Computed values

crystal	symmetry	case	functional	volume per atom [A^3/atom]
Mg2Zn2SSe3	P3m1, no. 156	-1% (0001) biaxial strain	PET-MAD-S 1.6 (machine-learned potential)	23.3